According to DD-RSH-CAM, the germanium self-interstitial in cubic spinel Ge3N4 (remark: further charges may be stable) has an E(+4/+2) - E_VBM of 1.66 eV, an E_CBM - E(+4/+2) of 2.17 eV, an E(+2/0) - E_VBM of 3.11 eV and an E_CBM - E(+2/0) of 0.73 eV.